Simulation summary

pyrochlore Lu2Pt2O7, ion: Cu, by: interstitial, directions: 1 by r2SCAN (on a learned potential's structures, which DFT didn't relax again where its forces were small, with any size correction from that potential's own relaxations) → Em (Cu_i, lowest-barrier path) 2.11 eV
tetragonal Y2V2Si3O12 [No. 142], ion: Cu, by: interstitial, directions: 1 by r2SCAN+U+rVV10 (on a learned potential's structures, which DFT didn't relax again where its forces were small, with any size correction from that potential's own relaxations) (remark: here with no correction for the supercell's size) → Em (Cu_i, lowest-barrier path) 4.06 eV
rhombohedral Al3VO6 [No. 146], ion: Cu, by: interstitial, directions: 1 by r2SCAN (on a learned potential's structures, which DFT didn't relax again where its forces were small, with any size correction from that potential's own relaxations) → Em (Cu_i, lowest-barrier path) 2.32 eV
rhombohedral CoHf(BO3)2 [No. 148], ion: Cu, by: interstitial, directions: 1 by r2SCAN (on a learned potential's structures, which DFT didn't relax again where its forces were small, with any size correction from that potential's own relaxations) → Em (Cu_i, lowest-barrier path) 0.82 eV
alpha-SrSiO3 [C2/c], ion: Cu, by: interstitial, directions: 1 by r2SCAN (on a learned potential's structures, which DFT didn't relax again where its forces were small, with any size correction from that potential's own relaxations) → Em (Cu_i, lowest-barrier path) 0.89 eV
trigonal SrVTeO6 [No. 149] by r2SCAN (on a learned potential's structures, which DFT didn't relax again where its forces were small, with any size correction from that potential's own relaxations) → Em (Cu_i, lowest-barrier path) 0.39 eV
rhombohedral Zn11Fe6Ti6O32 [No. 146] by r2SCAN+U (on a learned potential's structures, which DFT didn't relax again where its forces were small, with any size correction from that potential's own relaxations) (remark: here with no correction for the supercell's size) → Em (Cu_i, lowest-barrier path) 1.82 eV
CaRu2O6 [P-31m] by r2SCAN (on a learned potential's structures, which DFT didn't relax again where its forces were small, with any size correction from that potential's own relaxations) (remark: here with no correction for the supercell's size) → Em (Cu_i, lowest-barrier path) 0.34 eV
CeTh3O8 [I-43m], ion: Cu, by: interstitial, directions: 1 by r2SCAN (on a learned potential's structures, which DFT didn't relax again where its forces were small, with any size correction from that potential's own relaxations) → Em (Cu_i, lowest-barrier path) 2.92 eV
tetragonal Si39C41 [No. 81], ion: Cu, by: interstitial, directions: 1 by r2SCAN (on a learned potential's structures, which DFT didn't relax again where its forces were small, with any size correction from that potential's own relaxations) → Em (Cu_i, lowest-barrier path) 2.54 eV
Ca2Al2O5 [Ima2], ion: Cu, by: interstitial, directions: 1 by r2SCAN (on a learned potential's structures, which DFT didn't relax again where its forces were small, with any size correction from that potential's own relaxations) → Em (Cu_i, lowest-barrier path) 0.44 eV